{"compound": "NbRh", "space_group": "Pmma", "method": "r2SCAN meta-GGA", "electrons per atom (filled shells, Nb 4d)": 4.1, "band centre from the Fermi level (filled shells, Nb 4d) [eV]": -2.54, "electrons per atom (filled shells, Rh 4d)": 8.2, "band centre from the Fermi level (filled shells, Rh 4d) [eV]": -3.09}
{"compound": "La₂Pt₄GaSb₃", "space_group": "P4̄m2", "method": "r2SCAN meta-GGA", "electrons per atom (filled shells, Sb 5p)": 3.3, "band centre from the Fermi level (filled shells, Sb 5p) [eV]": -4.21}
{"compound": "Pt6Si5", "space_group": "P21/m", "method": "r2SCAN meta-GGA", "electrons per atom (filled shells, Pt 5d)": 9.0, "band centre from the Fermi level (filled shells, Pt 5d) [eV]": -4.53, "electrons per atom (filled shells, Si 3p)": 2.7, "band centre from the Fermi level (filled shells, Si 3p) [eV]": -4.95}
{"compound": "YRh₄In₆", "space_group": "I4̄2m", "method": "r2SCAN meta-GGA", "electrons per atom (filled shells, Y 4d)": 1.9, "band centre from the Fermi level (filled shells, Y 4d) [eV]": -2.15, "electrons per atom (filled shells, Rh 4d)": 8.5, "band centre from the Fermi level (filled shells, Rh 4d) [eV]": -2.07, "electrons per atom (filled shells, In 5s)": 1.2, "band centre from the Fermi level (filled shells, In 5s) [eV]": -5.40}
{"compound": "Sr₃Mg₄Sn₄", "space_group": "Immm", "method": "r2SCAN meta-GGA", "electrons per atom (filled shells, Sn 5s)": 1.7, "band centre from the Fermi level (filled shells, Sn 5s) [eV]": -7.60, "electrons per atom (filled shells, Sn 5p)": 4.3, "band centre from the Fermi level (filled shells, Sn 5p) [eV]": -2.17}
{"compound": "LaMgIn₅", "space_group": "P4/mmm", "method": "r2SCAN meta-GGA", "electrons per atom (filled shells, La 5d)": 2.4, "band centre from the Fermi level (filled shells, La 5d) [eV]": -2.42, "electrons per atom (filled shells, La 4f)": 0.2, "band centre from the Fermi level (filled shells, La 4f) [eV]": -1.12, "electrons per atom (filled shells, In 5s)": 1.3, "band centre from the Fermi level (filled shells, In 5s) [eV]": -5.26}
{"compound": "NaLi₂Cl₃", "space_group": "I4/mmm", "method": "r2SCAN meta-GGA", "electrons per atom (filled shells, Cl 3p)": 5.8, "band centre from the valence band top (filled shells, Cl 3p) [eV]": -1.07}
{"compound": "ErZnIn", "space_group": "P6₃/mmc", "method": "r2SCAN meta-GGA", "electrons per atom (filled shells, Er 5d)": 2.3, "band centre from the Fermi level (filled shells, Er 5d) [eV]": -2.07, "electrons per atom (filled shells, Zn 3d)": 9.9, "band centre from the Fermi level (filled shells, Zn 3d) [eV]": -7.47, "electrons per atom (filled shells, In 5s)": 1.2, "band centre from the Fermi level (filled shells, In 5s) [eV]": -6.12}
{"compound": "C₁₂H₁₂Cl₂N₂Zn", "space_group": "P2₁/m", "method": "r2SCAN+rVV10", "electrons per atom (filled shells, N 2p)": 3.7, "band centre from the valence band top (filled shells, N 2p) [eV]": -4.44, "electrons per atom (filled shells, H 1s)": 0.7, "band centre from the valence band top (filled shells, H 1s) [eV]": -4.97, "electrons per atom (filled shells, Zn 3d)": 10, "band centre from the valence band top (filled shells, Zn 3d) [eV]": -4.75}
{"compound": "MgZrAuIn", "space_group": "Pmmm", "method": "r2SCAN meta-GGA", "electrons per atom (filled shells, Zr 4d)": 3.3, "band centre from the Fermi level (filled shells, Zr 4d) [eV]": -1.81, "electrons per atom (filled shells, Au 5d)": 9.6, "band centre from the Fermi level (filled shells, Au 5d) [eV]": -4.84, "electrons per atom (filled shells, In 5s)": 1.3, "band centre from the Fermi level (filled shells, In 5s) [eV]": -5.87}
{"compound": "C₁₄H₁₀N₂O₂", "space_group": "P1̄", "method": "r2SCAN+rVV10", "electrons per atom (filled shells, C 2p)": 2.6, "band centre from the valence band top (filled shells, C 2p) [eV]": -5.73, "electrons per atom (filled shells, H 1s)": 0.7, "band centre from the valence band top (filled shells, H 1s) [eV]": -6.17, "electrons per atom (filled shells, O 2p)": 4.2, "band centre from the valence band top (filled shells, O 2p) [eV]": -4.84}
{"compound": "Pd₄GeP", "space_group": "Pnma", "method": "r2SCAN meta-GGA", "electrons per atom (filled shells, Pd 4d)": 9.2, "band centre from the Fermi level (filled shells, Pd 4d) [eV]": -3.80, "electrons per atom (filled shells, Ge 4s)": 1.4, "band centre from the Fermi level (filled shells, Ge 4s) [eV]": -9.68, "electrons per atom (filled shells, Ge 4p)": 2.7, "band centre from the Fermi level (filled shells, Ge 4p) [eV]": -4.50}
{"compound": "Eu5(BO3)3F", "space_group": "Pnma", "method": "r2SCAN meta-GGA", "electrons per atom (filled shells, Eu 5d)": 0.8, "band centre from the valence band top (filled shells, Eu 5d) [eV]": -6.81, "electrons per atom (filled shells, Eu 4f)": 6.9, "band centre from the valence band top (filled shells, Eu 4f) [eV]": -0.25, "electrons per atom (filled shells, B 2p)": 1.0, "band centre from the valence band top (filled shells, B 2p) [eV]": -8.31}
{"compound": "SrPH", "space_group": "P2₁/m", "method": "r2SCAN meta-GGA", "electrons per atom (filled shells, P 3p)": 4.5, "band centre from the valence band top (filled shells, P 3p) [eV]": -1.88, "electrons per atom (filled shells, H 1s)": 1.0, "band centre from the valence band top (filled shells, H 1s) [eV]": -7.50}
{"compound": "Ra₂V₃HP₆O₂₂", "space_group": "P1̄", "method": "r2SCAN+U", "electrons per atom (filled shells, V 3d)": 3.0, "band centre from the valence band top (filled shells, V 3d) [eV]": -2.30, "electrons per atom (filled shells, H 1s)": 0.4, "band centre from the valence band top (filled shells, H 1s) [eV]": -9.48, "electrons per atom (filled shells, P 3p)": 1.1, "band centre from the valence band top (filled shells, P 3p) [eV]": -6.83}
{"compound": "La₂Mn₂Si₂C", "space_group": "C2/m", "method": "r2SCAN meta-GGA", "electrons per atom (filled shells, La 5d)": 2.2, "electrons per atom (filled shells, La 4f)": 0.2, "band centre from the Fermi level (filled shells, La 4f) [eV]": -1.98, "electrons per atom (filled shells, Mn 3d)": 5.7, "band centre from the Fermi level (filled shells, Mn 3d) [eV]": -2.81, "electrons per atom (filled shells, Si 3p)": 3.1}
{"compound": "C₃₀H₂₂N₂O₂S₄", "space_group": "P1̄", "method": "r2SCAN+rVV10", "electrons per atom (filled shells, C 2p)": 2.7, "band centre from the valence band top (filled shells, C 2p) [eV]": -5.59, "electrons per atom (filled shells, H 1s)": 0.7, "band centre from the valence band top (filled shells, H 1s) [eV]": -6.03, "electrons per atom (filled shells, O 2p)": 4.6, "band centre from the valence band top (filled shells, O 2p) [eV]": -4.66}
{"compound": "Sr2YbAmO6", "space_group": "P21/c", "method": "r2SCAN meta-GGA", "electrons per atom (filled shells, Am 5f)": 5.8, "band centre from the valence band top (filled shells, Am 5f) [eV]": -1.26, "electrons per atom (filled shells, O 2p)": 4.9, "band centre from the valence band top (filled shells, O 2p) [eV]": -2.38}
{"compound": "Cu2AsTeSe2", "space_group": "Cmc21", "method": "r2SCAN meta-GGA", "electrons per atom (filled shells, Cu 3d)": 9.7, "band centre from the Fermi level (filled shells, Cu 3d) [eV]": -2.34, "electrons per atom (filled shells, As 4s)": 1.8, "band centre from the Fermi level (filled shells, As 4s) [eV]": -10.94, "electrons per atom (filled shells, As 4p)": 3.0, "electrons per atom (filled shells, Te 5s)": 1.8}
{"compound": "La₂MnAlO₆", "space_group": "P4/mmm", "method": "r2SCAN+U", "electrons per atom (filled shells, La 5d)": 1.1, "band centre from the Fermi level (filled shells, La 5d) [eV]": -5.05, "electrons per atom (filled shells, La 4f)": 0.2, "band centre from the Fermi level (filled shells, La 4f) [eV]": -4.02, "electrons per atom (filled shells, Mn 3d)": 4.9, "band centre from the Fermi level (filled shells, Mn 3d) [eV]": -4.73}
{"compound": "Ni₂IrGa", "space_group": "P4/mmm", "method": "r2SCAN meta-GGA", "electrons per atom (filled shells, Ni 3d)": 8.8, "band centre from the Fermi level (filled shells, Ni 3d) [eV]": -1.86, "electrons per atom (filled shells, Ir 5d)": 8.1, "band centre from the Fermi level (filled shells, Ir 5d) [eV]": -3.09, "electrons per atom (filled shells, Ga 4s)": 1.2, "band centre from the Fermi level (filled shells, Ga 4s) [eV]": -7.83}
{"compound": "C₃N", "space_group": "Cmmm", "method": "r2SCAN+rVV10", "electrons per atom (filled shells, C 2p)": 2.5, "band centre from the Fermi level (filled shells, C 2p) [eV]": -6.21, "electrons per atom (filled shells, N 2p)": 3.0, "band centre from the Fermi level (filled shells, N 2p) [eV]": -7.46}
{"compound": "CeCuGeH", "space_group": "P-3m1", "method": "r2SCAN meta-GGA", "electrons per atom (filled shells, Ce 5d)": 2.3, "band centre from the Fermi level (filled shells, Ce 5d) [eV]": -2.62, "electrons per atom (filled shells, Ce 4f)": 1.1, "band centre from the Fermi level (filled shells, Ce 4f) [eV]": -0.48, "electrons per atom (filled shells, Cu 3d)": 9.6, "band centre from the Fermi level (filled shells, Cu 3d) [eV]": -3.23}
{"compound": "Y₂Ir₅InB₂", "space_group": "P4/mbm", "method": "r2SCAN meta-GGA", "electrons per atom (filled shells, Y 4d)": 2.1, "band centre from the Fermi level (filled shells, Y 4d) [eV]": -3.40, "electrons per atom (filled shells, Ir 5d)": 7.9, "band centre from the Fermi level (filled shells, Ir 5d) [eV]": -3.22, "electrons per atom (filled shells, In 5s)": 1.0, "band centre from the Fermi level (filled shells, In 5s) [eV]": -6.95}